Calculated properties

r2SCAN gives PbOsF6 (space group #148) a net magnetization of 0.2 Bohr magnetons per atom.
MACE-MPA-0 (machine-learned potential) predicts that Ti2NbC (space group #12) has a heat of formation of -0.5 eV atom⁻¹.
PET-OMAD-S (machine-learned potential) predicts that WRh (space group #129) (remark: without LO-TO splitting) has a highest Γ-point phonon frequency of 238 1/cm.
PBEsol predicts that Li2BaBiP (space group #107) has a mean atomic volume of 24 Å3/atom.
optB88-vdW gives Al4GeO8 (space group #12) (+2% uniaxial strain along [100]) a theoretical bandgap of 4.1 eV.
LAK gives Hf2NbTiN4 (space group #25) a density of states within about 0.2 eV of the Fermi energy of 0.342 states/eV per atom.
PET-OMat-S (machine-learned potential) gives Ca3Mg3Ag5Au (space group Cm) a bulk modulus B of 34 GPa.
r2SCAN gives RbScO2 (space group #194) (at 3 GPa) (remark: without LO-TO splitting) a highest Γ-point phonon frequency of 614 1/cm.
r2SCAN gives W6RhNi (space group #200) a theoretical bandgap of 0.0 eV.
HSE06 predicts that LaPd2Al (space group #166) has a Θ_D (elastic) of 245.4 K.
r2SCAN gives ordered Mg0.25Hg0.75Se0.25Te0.75 (space group #160) (-0.8% biaxial strain in the (0001) plane) (remark: without LO-TO splitting) a highest Γ-point phonon frequency of 259 1/cm.
r2SCAN gives InGaAs2 (space group Cm) (-0.75% biaxial strain in the (001) plane) a frequency of the lowest Γ-point optical mode (negative values denote imaginary frequencies) of 42.22 1/cm.
r2SCAN predicts that Ti5VNiPd (space group Pmm2) (+1.5% biaxial strain in the (100) plane) has a longest Ti–neighbour distance in the first coordination sphere of 3.082 Å and a strain perpendicular to the (100) plane of -1.267 %.
r2SCAN+D3(BJ) gives HfPtSSe3 (space group #6) a theoretical smallest valence-to-conduction band gap at the same k-point of 0.784 eV.
vdW-DF-cx predicts that TiV2Cu (space group #216) has a mean atomic volume of 13 Å3/atom.
PBEsol gives CdMg5S5Se (space group #156) a mean atomic volume of 23 Å3/atom.